Calculated properties

At the r²SCAN+rVV10 level, Bi2PdCs2 (Cmcm) shows a Cs-projected ⟨ω_ph⟩ of 52 cm^-1, a Pd-projected ⟨ω_ph⟩ of 103 cm^-1 and a Bi-projected ⟨ω_ph⟩ of 72 cm^-1.
According to r2SCAN, Ag2ZrTeO6 (R-3) has a closest Te–O contact distance of 1.92 angstrom, a closest Zr–O contact distance of 2.10 angstrom and a closest Ag–O contact distance of 2.39 angstrom.
According to r²SCAN+rVV10, BiSrLi (Pnma) has a √⟨u²⟩ per Cartesian component for Li at 298 K of 0.147 angstrom, a √⟨u²⟩ per Cartesian component for Sr at 298 K of 0.111 angstrom and a √⟨u²⟩ per Cartesian component for Bi at 298 K of 0.100 angstrom.
At the r²SCAN+U level, HfNiF6 (R-3) (at 300 kelvin) shows a cutoff frequency for 50% of the phonon heat transport in 100 nm grains of 65 cm^-1 and a cutoff frequency for 90% of the phonon heat transport in 100 nm grains of 194 cm^-1.
According to r2SCAN, Al2GaInO6 (C2/c) has a high-frequency dielectric constant ε_∞ of 3.36, an ionic contribution to the dielectric constant of 6.85, a RI of 1.83, a birefringence δ of 0.099, a reflectance R (hν < E_g) of 0.086 and an optical polarizability of 12.2 Å³ per formula unit.
At the r2SCAN level, MoMg3O6 (R3) shows a highest longitudinal-optic (LO) polar mode frequency of 811 cm^-1.
At the r2SCAN level, In3Rh (P42/mnm) (at 300 kelvin) shows a cutoff frequency for 50% of the phonon heat transport in 100 nm grains of 49 cm^-1 and a cutoff frequency for 90% of the phonon heat transport in 100 nm grains of 162 cm^-1.
According to r²SCAN+SOC, conduction-band electrons in monoclinic rubidium tantalate (remark: The electrons are so heavy that they may hop rather than move in bands, which the calculation assumes) has a thermoelectric power at room temperature and a carrier density of 1e+18 cm⁻³ of -661 uV/K, a thermoelectric power at room temperature and a carrier density of 1e+19 cm⁻³ of -463 uV/K, a thermoelectric power at room temperature and a carrier density of 1e+20 cm⁻³ of -266 uV/K and a thermoelectric power at room temperature and a carrier density of 1e+21 cm⁻³ of -73 uV/K.
According to r²SCAN+SOC, Hf3Ba4S10 (I4/mmm) (remark: The undoped crystal's own electrons and holes change the coefficient by 10 μV/K or more up to 10¹⁹ per cm³ at 900 K, and the second set's often at heavier doping and lower temperature too. Those values hang on the gap, and on giving electrons and holes the same relaxation time. r2SCAN usually makes a gap too narrow. HSE06 gives these bands a gap of 1.43 eV) has an undoped Seebeck coefficient at 600 K in the density-of-states scattering model of -838 uV/K and an undoped Seebeck coefficient at 900 K in the density-of-states scattering model of -566 uV/K.
According to HSE06+SOC, holes in FeMg2BaH8 (P-3m1) (remark: The holes are so heavy that they may hop rather than move in bands, which the calculation assumes) has a thermoelectric power at 600 K and a carrier density of 1e+18 cm⁻³ of 860 uV/K, a thermoelectric power at 600 K and a carrier density of 1e+19 cm⁻³ of 661 uV/K, a thermoelectric power at 600 K and a carrier density of 1e+20 cm⁻³ of 463 uV/K and a thermoelectric power at 600 K and a carrier density of 1e+21 cm⁻³ of 265 uV/K.
According to HSE06+SOC, W3Se2S4 (P3m1) has an intrinsic Seebeck coefficient at 600 K of -266 uV/K and an intrinsic Seebeck coefficient at 900 K of -214 uV/K.
At the r2SCAN level, half-Heusler PtHoSb shows a maximum thickness-shear electromechanical coupling coefficient k² of 1.2 %, a largest effective e_31 of a substrate-clamped film of 0.39 C m⁻² and a highest figure of merit for piezoelectric energy harvesting of 0.86 GPa.